| Crystal | Symmetry | Theory | Magnetic moment [μB per atom] |
|---|---|---|---|
| orthorhombic Nb3V3Pt2 | Pmm2, #25 | r²SCAN | 0.07 |
| Ce2PBr2 | P-3m1 | r2SCAN+rVV10 | 0.44 |
| monoclinic Na2TlNiO4 | P2/m, #10 | r2SCAN+U | 0.00 |
| rhombohedral Na3Tl3IrO8 | R-3m, #166 | r²SCAN | 0.07 |
| monoclinic BaCo2Cl6 | C2/c, #15 | r2SCAN+U+rVV10 | 0.00 |
| monoclinic Na3PuTi2S6 | C2/m, #12 | r²SCAN | 0.58 |
| tetragonal BaCa2MgNi | P4/mmm, #123 | r²SCAN | 0.15 |
| monoclinic KFePuSe3 | P21/m, #11 | r2SCAN+rVV10 | 0.00 |
| monoclinic NaOsCl5 | C2/c, #15 | r2SCAN+rVV10 | 0.00 |
| hexagonal HfCo6P4 | P-6m2, #187 | r²SCAN | 0.35 |
| Tl2Ba3SrCu2HgO10 | I4mm | r²SCAN | 0.00 |
| monoclinic Ba6PtAs2N | P21/c, #14 | r2SCAN+rVV10 | 0.10 |